First-principles data

formula; symmetry; case; functional; remark; result
tetragonal TaCu5; #123; (110) slab, 7.7 Å thick; hybrid DFT (HSE06); -; theoretical band gap E_g 0.0 eV
tetragonal Ba3Mg2Zn; #123; -; r2SCAN+SOC; -; electronic DOS in a window of about ±0.4 eV centered on the Fermi energy 0.887 states/eV per atom
LiSr2RuO6; I4/m; -; SevenNet-l3i5 (machine-learned potential); -; volume 12 A^3/atom
Ir2PtCuAl8; P422; neutral Ir vacancy (next to 8 Al and 2 Cu), 24-atom cell, from the pure elements; DFT-LDA; doubtful: it includes the strain energy of another functional's geometry; ΔE_f 2.8 eV
TlSe-type KInS2; -; -; DFT (PBEsol); -; Debye temperature Θ_D from the average sound velocity 232.5 K
orthorhombic Sc4TaS2; #63; -; DFT (r2SCAN); -; "D_calc 4.966 g/cc; mean NN distance 2.587 Å; lattice parameter a 3.436 Å; b-axis length 12.83 Å; lattice parameter c 12.89 Å; avg. distance from Ta to its 6 NNs 2.902 Å"
monoclinic In3Al2Ga2P2As5; #8; -; DFT (r2SCAN); -; "directionally averaged hole effective mass (harmonic mean) 0.184 mₑ; G_VRH 39.41 GPa; E_VRH 99.43 GPa; ΔE_mix vs. Cm In3Al4P2As5 and Cm In3Ga4P2As5 -0.230 meV/atom; VRH Poisson's ratio 0.261; Vickers hardness (empirical model) 5.951 GPa"
orthorhombic MnPt3O6; #65; -; hybrid DFT (HSE06); not the ground state; "theoretical widest DOS gap near the Fermi level E_F 1.188 eV; theoretical energy gap between occupied and unoccupied states 1.188 eV; largest local magnetic moment (spin contribution) 4.473 μB"
rhombohedral ordered Mg0.4Cd0.6S0.6Se0.4; #160; (11-20) slab, 6.2 Å thick; PET-MAD-S 1.6+D3(BJ) (machine-learned potential); -; surface formation energy 0.6 J/m²
rhombohedral NbSi4C5; #160; -; DFT (r2SCAN); -; electronic DOS in a window of about ±0.4 eV centered on the Fermi energy 0.215 states/eV per atom
tetragonal MgScCo4B4; #123; neutral B-on-Co antisite defect, 40 atoms per supercell; hybrid DFT (HSE06); -; electronic DOS in a window of about ±0.4 eV centered on the Fermi energy 0.312 states/eV per atom
tetragonal Fe4CoAl; #123; (101) slab, 10.7 Å thick; hybrid DFT (HSE06); -; theoretical band gap E_g 0.0 eV
InAl3P2As2; Cm; (010) surface, 6.0 Å film; hybrid DFT (HSE06); -; electron affinity χ 4.8 eV
orthorhombic CaFe2Al3; #63; -; hybrid DFT (HSE06); -; "electronic DOS in a window of about ±0.4 eV centered on the Fermi energy 0.321 states/eV per atom; degree of spin polarisation around E_F -3.64 %; largest local magnetic moment (spin contribution) 2.528 μB"
monoclinic Sc4FeTe; #15; (001) slab, 7.6 Å thick; DFT (r2SCAN); -; theoretical band gap E_g 0.0 eV
hexagonal Sc3Pt2Ga3; #189; (10-10) slab, 6.1 Å thick; hybrid DFT (HSE06); -; theoretical band gap E_g 0.0 eV
tetragonal Pb2CdSnTe4; #99; (110) slab, 15.8 Å thick; BEEF-vdW; doubtful: it includes the strain energy of another functional's geometry; surface formation energy 0.2 J/m²
cubic VMnRuZn; #216; Mo-for-Ru substitution, substituted fraction x = 1/8; DFT (r2SCAN); doubtful; energy of substitution 0.8 eV
orthorhombic Ta6Mo3W2Co; #71; -; HSE12; -; volume 16 A^3/atom
Cu3Sn; Pm-3m; (111) surface, 11.0 Å film; hybrid DFT (HSE06); doubtful; electronic DOS in a window of about ±0.2 eV centered on the Fermi energy 0.263 states/eV per atom
Ag2Ga; P-62m; -; PET-OMat-S (machine-learned potential); -; volume 17 A^3/atom
Sn2SSe; R3m; neutral Se vacancy, 28-atom cell; HISS; -; "theoretical widest DOS gap near the Fermi level E_F 0.632 eV; theoretical energy gap between occupied and unoccupied states 0.632 eV"
Pt2CuAl; P4/mmm; -; DFT-LDA; -; electronic DOS in a window of about ±0.4 eV centered on the Fermi energy 0.215 states/eV per atom
tetragonal ordered Cu2Mo0.5W0.5Se4; #119; -; DD-RSH-CAM; -; theoretical band gap E_g 1.7 eV
PtSSe; -; two-dimensional (2D) nanosheet; HSE12s+SOC; -; "theoretical widest DOS gap near the Fermi level E_F 2.043 eV; theoretical energy gap between occupied and unoccupied states 2.043 eV"
orthorhombic ordered In1.5Al0.5NP; #25; neutral In-site vacancy (site 2 of 2), vs. pure elements, 32 atoms/cell; PET-MAD-S 1.6 (machine-learned potential); -; ΔE_f 4.4 eV
tetragonal Cu8In; #139; (100) slab, 11.6 Å thick; hybrid DFT (HSE06); -; theoretical band gap E_g 0.0 eV
tetragonal HfPd4In3; #139; -; r2SCAN+SOC; doubtful: the k-mesh, or the interpolation on it, may be too coarse; electronic DOS in a window of about ±0.4 eV centered on the Fermi energy 0.308 states/eV per atom
monoclinic RbCdBiBr2Cl4; #5; -; DFT-LDA; -; enthalpy of formation -1.4 eV atom⁻¹
monoclinic ordered Ga0.5Al0.5P0.75As0.25; #6; neutral P-site vacancy (site 3 of 3), 32 atoms per supercell; DFT (r2SCAN); doubtful; "net spin magnetisation per cell 0.333 μB; largest local magnetic moment (spin contribution) 0.066 μB"
Zr4Pt4Si3Ge; Pm; -; PET-OMat-S (machine-learned potential); -; K_0 176 GPa
orthorhombic Gd3Pd3CdSn2; #38; -; BEEF-vdW; -; magnetic moment 2.4 μB/atom